Simulation summary

At the DFT-r2SCAN level, the (010) surface of Ru3Pt2Ni [Cm] (6.8 Å film) shows a near-Fermi-level density of states (DOS, window half-width ≈ 0.2 eV) of 1.063 states/eV per atom, a spin polarization near the Fermi level of -0.27 % and a largest local spin magnetic moment μ_spin of 1.551 μ_B.

At the AM05 level, the (100) surface of CaMg5Ag2 [Immm] (5.4 Å film) (remark: doubtful) shows a near-Fermi-level density of states (DOS, window half-width ≈ 0.2 eV) of 0.479 states/eV per atom.

According to DFT-r2SCAN, the (100) surface plane of AuAg2In [No. 119] (film thickness 4.2 Å) (remark: doubtful) has a near-Fermi-level density of states (DOS, window half-width ≈ 0.2 eV) of 0.292 states/eV per atom.

According to WC, the (110) surface plane of LaPtAs [No. 109] (film thickness 4.5 Å) has a near-Fermi-level density of states (DOS, window half-width ≈ 0.2 eV) of 0.625 states/eV per atom.

At the HISS level, YSc2Pd4Zn [No. 166] shows a near-Fermi-level density of states (DOS, window half-width ≈ 0.2 eV) of 0.543 states/eV per atom.

At the WC level, the (0001) surface plane of Ta2Mo3 [No. 166] (film thickness 18.5 Å) shows a near-Fermi-level density of states (DOS, window half-width ≈ 0.2 eV) of 0.733 states/eV per atom.

At the DFT-HSE06 level, a (001)-oriented film of HfVO4 (approximately 10 Å in thickness, {110}-oriented in the parent tetragonal frame, sulfur in place of the outermost oxygen) shows a near-Fermi-level density of states (DOS, window half-width ≈ 0.2 eV) of 0.047 states/eV per atom, a spin polarization near the Fermi level of 37.27 % and a largest local spin magnetic moment μ_spin of 1.550 μ_B.

At the DFT-r2SCAN level, Ti4N3 [No. 139] shows a near-Fermi-level density of states (DOS, window half-width ≈ 0.2 eV) of 0.530 states/eV per atom.

At the DFT-r2SCAN level, the (110) surface plane of MgIr4 [No. 87] (film thickness 17.2 Å) shows a near-Fermi-level density of states (DOS, window half-width ≈ 0.2 eV) of 0.724 states/eV per atom.

According to r²SCAN+SOC, the (001) surface plane of ZrTiSi [No. 139] (film thickness 22.0 Å) has a near-Fermi-level density of states (DOS, window half-width ≈ 0.2 eV) of 1.005 states/eV per atom.

At the DFT-PBEsol level, the (100) surface plane of IrPdGe [No. 129] (film thickness 7.7 Å) shows a near-Fermi-level density of states (DOS, window half-width ≈ 0.2 eV) of 0.724 states/eV per atom.

According to DFT (LDA), the (110) surface of HfZrRuCo [F-43m] (4.5 Å film) has a near-Fermi-level density of states (DOS, window half-width ≈ 0.2 eV) of 0.850 states/eV per atom and a largest local spin magnetic moment μ_spin of 0.000 μ_B.

According to r²SCAN+D3(BJ), Hf2Au3 [No. 129] has a near-Fermi-level density of states (DOS, window half-width ≈ 0.2 eV) of 0.300 states/eV per atom.

According to DFT-PBEsol, the (11-20) surface of Fe7Co [P-6m2] (6.1 Å film) (remark: doubtful) has a near-Fermi-level density of states (DOS, window half-width ≈ 0.2 eV) of 1.215 states/eV per atom, a spin polarization near the Fermi level of 2.81 % and a largest local spin magnetic moment μ_spin of 2.643 μ_B.

At the DFT-HSE06 level, the (110) surface plane of CsCl-type BeCu (film thickness 15.1 Å) shows a near-Fermi-level density of states (DOS, window half-width ≈ 0.2 eV) of 0.240 states/eV per atom.

According to DFT-HSE06, PdAuSnBi [No. 156] has a near-Fermi-level density of states (DOS, window half-width ≈ 0.2 eV) of 0.350 states/eV per atom and a mean Fermi velocity ⟨v_F⟩ of 10.84 10⁵ m/s.

At the DFT-HSE06 level, the (11-20) surface plane of Co2AgCu [No. 160] (film thickness 6.5 Å) shows a near-Fermi-level density of states (DOS, window half-width ≈ 0.2 eV) of 0.200 states/eV per atom, a spin polarization near the Fermi level of 5.34 % and a largest local spin magnetic moment μ_spin of 2.163 μ_B.

According to DFT-r2SCAN, Nb4AgSnC2 [No. 187] has a near-Fermi-level density of states (DOS, window half-width ≈ 0.2 eV) of 0.528 states/eV per atom.

At the HISS level, the (10-11) surface plane of Zr6Mn7 [No. 166] (film thickness 8.4 Å) (remark: doubtful: the cells may be in different spin or electronic states, so their differences needn't come from the stated change) shows a near-Fermi-level density of states (DOS, window half-width ≈ 0.2 eV) of 0.629 states/eV per atom.

According to DFT (LDA), the (001) surface plane of LaPb [No. 141] (film thickness 11.0 Å) has a near-Fermi-level density of states (DOS, window half-width ≈ 0.2 eV) of 0.917 states/eV per atom.

According to HISS, the (110) surface plane of TaMnCo2 [No. 225] (film thickness 8.3 Å) has a near-Fermi-level density of states (DOS, window half-width ≈ 0.2 eV) of 0.192 states/eV per atom, a spin polarization near the Fermi level of 83.69 % and a largest local spin magnetic moment μ_spin of 4.218 μ_B.

At the DFT-r2SCAN level, the (001) surface plane of Zr2Sn [No. 139] (film thickness 14.3 Å) shows a near-Fermi-level density of states (DOS, window half-width ≈ 0.2 eV) of 1.505 states/eV per atom.

According to DFT-r2SCAN, the (010) surface plane of NiAuSn2 [No. 59] (film thickness 9.0 Å) has a near-Fermi-level density of states (DOS, window half-width ≈ 0.2 eV) of 0.503 states/eV per atom.

At the DFT-r2SCAN level, Ag5Cu3 [No. 160] shows a near-Fermi-level density of states (DOS, window half-width ≈ 0.2 eV) of 0.268 states/eV per atom.

At the BLYP level, the (100) surface plane of LaFeCN [No. 129] (film thickness 3.6 Å) (remark: doubtful) shows a near-Fermi-level density of states (DOS, window half-width ≈ 0.2 eV) of 0.629 states/eV per atom.

According to BEEF-vdW, the (11-20) surface of Ag2Cu7 [P-31m] (4.6 Å film) has a near-Fermi-level density of states (DOS, window half-width ≈ 0.2 eV) of 0.385 states/eV per atom.

According to optB88-vdW, the (10-11) surface of Ir3Zn2 [R-3m] (9.4 Å film) has a near-Fermi-level density of states (DOS, window half-width ≈ 0.2 eV) of 0.892 states/eV per atom.

At the r²SCAN+SOC level, Rb2NbCl6 [Fm-3m] shows a near-Fermi-level density of states (DOS, window half-width ≈ 0.2 eV) of 1.117 states/eV per atom.

At the DFT-HSE06 level, TiWCr2N2 [No. 99] shows a near-Fermi-level density of states (DOS, window half-width ≈ 0.2 eV) of 0.332 states/eV per atom.

According to HISS, the (100) surface plane of HfCoSi3 [No. 65] (film thickness 7.6 Å) has a near-Fermi-level density of states (DOS, window half-width ≈ 0.2 eV) of 0.398 states/eV per atom.

At the DFT-HSE06 level, the (110) surface of Au5Zn2 [C2/c] (9.1 Å film) shows a near-Fermi-level density of states (DOS, window half-width ≈ 0.2 eV) of 0.249 states/eV per atom.

At the DFT-r2SCAN level, Ba2TaS2Se2 [I4/mmm] shows a near-Fermi-level density of states (DOS, window half-width ≈ 0.2 eV) of 0.490 states/eV per atom.